Calculated properties

## Ti2MnPt (P4/mmm)
DFT-r2SCAN results
average volume per atom: 14.3 Å³ per atom

## CaCuAg (P21/c)
DFT-r2SCAN results
hyperbolic window width: 0.00 eV
mean ε2 over 800–2500 nm (interband only, no Drude term): 37

## MgNi3Zn4 (P4/mmm)
DFT-r2SCAN results
modulus of the zinc nuclear quadrupole coupling e²Qq/h: 3.64 MHz
highest-frequency Zn NQR line: 0.993 MHz

## CaAlGe (P-6m2)
DFT-r2SCAN results
mean atoms-in-molecules (AIM) charge on Ca: 1.36 e
mean atoms-in-molecules (AIM) charge on Al: 1.04 e
mean atoms-in-molecules (AIM) charge on Ge: -2.39 e